First-principles data

TiNi4Ga [Cmmm], on the lattice of ScNi4Ga / DFT-r2SCAN / near-Fermi-level density of states (DOS, window half-width ≈ 0.2 eV) 0.804 states/eV per atom / direction-averaged ωp 4.199 eV / ρ0λ averaged over transport directions 9.803 10⁻¹⁶ Ω m²
Y₂CuAu [Fm-3m, cubic], in the Y₂CuGa lattice / DFT-PBEsol / near-Fermi-level density of states (DOS, window half-width ≈ 0.2 eV) 0.562 states/eV per atom / mean Fermi velocity ⟨vF⟩ 4.339 10⁵ m/s
Ti4C2GeSn [P-6m2] / DFT-PBEsol / near-Fermi-level density of states (DOS, window half-width ≈ 0.2 eV) 0.411 states/eV per atom / arithmetic mean of the Voigt and Reuss shear moduli 111.5 GPa / E_Hill 270.9 GPa / elastic modulus C11 300.6 GPa / elastic modulus C12 82.34 GPa / elastic modulus C13 90.39 GPa
Sc₄Sb₃Se [Pm-3m, cubic] / DFT-r2SCAN / near-Fermi-level density of states (DOS, window half-width ≈ 0.2 eV) 0.291 states/eV per atom / arithmetic mean of the Voigt and Reuss shear moduli 44.98 GPa / E_Hill 112.1 GPa / elastic modulus C11 167.5 GPa / elastic modulus C12 26.67 GPa / elastic modulus C44 33.06 GPa